First-principles data

MoSSe (P-3m1) | PBE+D3(BJ) | E_form -0.84 eV per atom
Ba2NF (P-3m1), (0001) in-plane biaxial strain of +4.5% | CHGNet 0.3.0 (machine-learned potential) | cell volume per atom 25.5 Å3/atom
NbNaN2 (R-3m), (0001) in-plane biaxial strain of +3% | r2SCAN (remark: doubtful) | hole conductivity effective mass (directional harmonic mean) 0.332 m0
SnPbCa2O6 (P4/mmm) | PBEsol | density ρ 5.998 g/cm³ | average nearest-neighbor distance ⟨d_NN⟩ 2.193 Å | unit-cell parameter a 4.108 Å | c-axis length 8.236 Å | average distance from the Ca site to its 12 nearest neighbors 2.908 Å
W2CoSi (F-43m) | r2SCAN (remark: doubtful: it includes the strain energy of another functional's geometry) | E_form 0.14 eV per atom
LuSi2TaO8 (I-4m2) | LAK | electron effective mass m* 2.00 m0
ordered Hf0.5Zr0.5I4 (P2) | LAK | calculated energy band gap 2.11 eV
WTa4C5 (R-3m), (0001) in-plane biaxial strain of +1.5% | r2SCAN | calculated energy band gap 0.00 eV
TiSr2GeO6 (Fm-3m) | MACE-MPA-0 (machine-learned potential) | lowest optical-branch frequency at the BZ center (negative for an imaginary mode) 32.43 cm⁻¹
ordered In0.25Ga0.375Al0.375N (Pm), (001) in-plane biaxial strain of -3% | PET-OMat-S (machine-learned potential) | energy relative to the unstrained structure 25.61 meV per atom | average in-plane normal stress (+ tensile, − compressive) -11.68 GPa
MoVC (P3m1) | rev-vdW-DF2 | density of states N(E) averaged over approximately E_F ± 0.2 eV 0.497 states/eV per atom | mean Fermi speed 4.573 10⁵ m/s
VS2, sheet, +3% uniaxial strain in its plane, at right angles to a shortest lattice vector | MS2 | ionization potential 6.22 eV